Calculated properties

Formula, Case, Theory, Remark, Result
the MnP-type NiSi(010) / about 5 Å of melt-quenched TaN / MnP-type NiSi(010) junction, "the lowest in energy of 3 small samples, listed from the bottom up, close-packed rows parallel", r2SCAN meta-GGA, a learned potential made the glass; the film has reacted with the leads, net Bader charge per area of the lower NiSi -1.2 e/nm²; net Bader charge per area of the TaN 2.1 e/nm²; net Bader charge per area of the upper NiSi -1.0 e/nm²
MnP-type NiSi(010) / rock-salt TiN(001) junction, "stacking from bottom to top, 5:16 coincidence cell, strain ≤ 2.4%, close-packed rows rotated by 3° from one crystal to the next", r2SCAN meta-GGA, an idealized interface; a lower structure may exist, net Bader charge per area of the lower NiSi 0.1 e/nm²; net Bader charge per area of the upper TiN -0.1 e/nm²